According to r2SCAN + Kubo-Greenwood on PBEsol geometries, randomly distributed As_Ru substitutional defects in hexagonal elemental ruthenium (Ru) (space group P6$_3$/mmc) (12.0 per 100 lattice sites, atoms at rest, averaged over directions) has a residual (zero-temperature) resistivity of 82.4 μΩ cm and a ρ$_{res}$/c (c = defect concentration) of 6.9 μΩ cm per % of sites.
According to PBEsol + Kubo-Greenwood, randomly distributed Ge_Al substitutional defects in tetragonal copper dialuminide (CuAl$_2$) (space group I4/mcm) (6.2 per 100 lattice sites, or 9% of the Al sites, atoms at rest, averaged over directions) has a residual (zero-temperature) resistivity of 7.8 μΩ cm and a ρ$_{res}$/c (c = defect concentration) of 1.3 μΩ cm per % of sites.
At the LDA + Kubo-Greenwood on PBEsol geometries level, site-exchange disorder in cubic cobalt monosilicide (CoSi) (space group P2$_1$3) (long-range order parameter 0.90, where 1 is ordered and 0 random, begun with parallel moments, atoms at rest, averaged over directions, two spin channels in parallel) (remark: not checked against measurements; spin mixing could raise it; unreliable and perhaps mostly an artifact, as the method gives even the perfect crystal a sizable resistivity; the host has few or slow carriers, so it may be off severalfold) shows a residual (zero-temperature) resistivity of 331 μΩ cm.
At the PBEsol + Kubo-Greenwood level, F atoms dispersed at random in the lattice interstices of cubic scandium trialuminide (Al$_3$Sc) (space group Pm$\bar{3}$m) (2.9 per 100 lattice sites, atoms at rest, averaged over directions) (remark: not checked against measurements; the interstitials may not be on their most stable site) shows a residual (zero-temperature) resistivity of 35.9 μΩ cm and a ρ$_{res}$/c (c = defect concentration) of 12 μΩ cm per % of sites.